Simulation summary

When Bi2O3 (P21/c) is measured, the cohesive energy is 1735.6 kJ/mol, or 3.5977 eV per atom (298 K, enthalpy of atomisation at 298.15 K). When Bi2O3 (α, P21/c) is measured, the density is 9.2 g/cm³ (directly measured density). According to r2SCAN, cubic bismuth oxide Bi2O3 [#205] (spin-paired calculation) has a density of 8.49 g cm⁻³ and a cohesive energy of 3.87 eV atom⁻¹.
At the r2SCAN level, monoclinic ordered Mg0.5Zn0.5BeTe2 [#7] shows an incompressibility of 50 GPa.
At the r2SCAN level, the (110) surface of monoclinic NaSb3O8 [#14] (remark: may be polar) shows a specific surface energy of 1.3 J/m^2.
At the r2SCAN level, orthorhombic HfGe4O10 [#60] shows a formation energy per atom of -2.2 eV atom⁻¹.
According to HSE06, garnet-type La3Sc2Ga3O12 has a computed bandgap of 5.0 eV.
At the r2SCAN level, MgScTi2CN3 [R3m] shows an incompressibility of 219 GPa.
At the r2SCAN level, the (210) surface of orthorhombic Pd-Pb-Sn compound PdPbSn [#64] shows an E_vac − E_F of 4.2 eV.
At the a hydrogen-like model (on r2SCAN's band mass) level, interstitial H (H_i) in trigonal InGeO3 [#162] (remark: a hydrogen-like estimate) shows a DD-RSH-CAM depth of the defect's deepest level from the nearer band edge of 0.05 eV and a H_i donor transition level below the CBM, calculated with DD-RSH-CAM of 0.05 eV.
At the r2SCAN+rVV10 level, triclinic AgHg4Cd6InTe6Se6 [#1] (spin-paired calculation) shows an incompressibility of 46 GPa.
According to r2SCAN, Sr4CaSi3 [I4/mcm] has a cell volume per atom of 31 Å³ per atom.
According to r2SCAN+rVV10, cubic Si3C5 [#215] has a modulus of rigidity of 233 GPa and a tensile modulus of 536 GPa.
According to r2SCAN, the (110) surface of Heusler Pd2HfAl [#225] has an E_vac − E_F of 4.2 eV.